First-principles data

formula	space group	case	measured	functional	theoretical electronic band gap [eV]
Ge2SiN4	#9	at 4 GPa	-	DFT-PBEsol	2.78
TiWSi4	Amm2	+1.6% biaxial strain in the (001) plane, other dimensions held	-	DFT-PBE	0.00
Zn3Bi2S2Cl8	#12	-	-	HSE06@PBE	3.70
ZnCd5Se5Te	Cm	-	-	HSE06@PBE	1.24
CuAgBr2	#160	under uniaxial strain of -1% in the [0001] direction	-	GFN1-xTB (tight binding)	2.16
tavorite LiHFePO5	-	ferromagnetic configuration	-	r2SCAN0	4.73
NbRh	P4/mmm	-	band gap = 0 eV (L1_0, a metal, no gap)	WC	0.00
cubic BaCl2	#225	under uniaxial strain of +1% in the [001] direction	-	PBE+D3(BJ)	5.75
Cs2AuBiBr6	#123	at 4 GPa	-	DFT-PBEsol	0.00
2H-CuInO2	P63/mmc	-	-	DFT-PBEsol	0.34
WSeTe	#187	-	-	HSE06@PBE	1.13
InTaO4	Cmmm	+2% biaxial strain in the (100) plane, other dimensions held	-	DFT-r2SCAN	2.86